DFT (r2SCAN) predicts that Br1 Ca1 O2 [C2/m] has a calculated band gap of 0.7 eV.
DFT (r2SCAN) predicts that Ca3 P4 Pt2 Zn2 [P$\bar{3}$m1] has an electrons per atom (filled shells, Pt 5d) of 9.1, a band centre from the Fermi level (filled shells, Pt 5d) of -3.64 eV, an electrons per atom (filled shells, Zn 3d) of 10, a band centre from the Fermi level (filled shells, Zn 3d) of -7.33 eV, an electrons per atom (filled shells, P 3p) of 4.5 and a band centre from the Fermi level (filled shells, P 3p) of -3.20 eV.